Within r2SCAN, Sr6Ti4IrNbV12O48 [P1, #1] is found to have a formation energy from the elements of -2.86 eV per atom.